{"compound": "Li2NbVF6", "space_group": "R3", "method": "GW (G0W0@PBE)", "remark": "doubtful", "computed smallest direct gap [eV]": 0.844}
{"compound": "SnSeTe", "system": "two-dimensional crystal", "method": "HSE06 hybrid DFT", "computed smallest direct gap [eV]": 1.076}
{"compound": "WNbAlN3", "space_group": "P-62c", "method": "DFT (PBE)", "density of states within about 0.4 eV of the Fermi level [states/eV per atom]": 0.263, "energy relative to the P-6 order [meV/atom]": 2.555}
{"compound": "ZrTi6PtSi8", "space_group": "Pm", "method": "DFT-LDA", "density of states within about 0.4 eV of the Fermi level [states/eV per atom]": 0.532}
{"compound": "Zn2CdO3", "space_group": "Cmc21", "system": "biaxially strained by +1% in the (001) plane", "method": "PET-OMat-S+D3(BJ) (machine-learned potential)", "volume [Å³/atom]": 13.6}
{"compound": "ordered PbZr0.5Ti0.5O3", "space_group": "Pmm2", "system": "biaxially strained by +3.6% in the (001) plane", "method": "DFT (PBE)", "longest distance from Pb to its first shell of neighbours [Å]": 3.031, "strain normal to the (001) plane [%]": -6.085}
{"compound": "WS2", "system": "two-dimensional crystal, in-plane εxx = εyy = +2%", "method": "rev-vdW-DF2", "energy relative to the unstrained cell [meV/atom]": 11.88, "mean in-plane stress, positive in tension [N/m]": 2.979}
{"compound": "ScB5N6", "space_group": "P3m1", "system": "using the AlB5N6 cell parameters", "method": "PBE+D3(BJ)", "mean distance to the nearest neighbour [Å]": 1.545, "mean distance from the Sc site to its 3 nearest neighbours [Å]": 1.903}
{"compound": "PbSi3", "space_group": "R3m", "method": "DFT (PBEsol)", "density of states within about 0.2 eV of the Fermi level [states/eV per atom]": 0.119}
{"compound": "ordered Mg0.5Zn0.5PC", "space_group": "Pmm2", "method": "r2SCAN meta-GGA", "volume [Å³/atom]": 16.5}
{"compound": "Se", "space_group": "Pm-3m", "system": "initial space group: Pm-3m", "method": "r2SCAN+D4", "bulk modulus [GPa]": 80, "expt.": "Se (hexagonal, P3121): bulk modulus 9.27 GPa (piston displacement)"}
{"compound": "MgZn2O3", "space_group": "P3m1", "method": "rigid-ion Morse (force field)", "remark": "without LO-TO splitting", "highest zone-center phonon frequency [cm-1]": 694}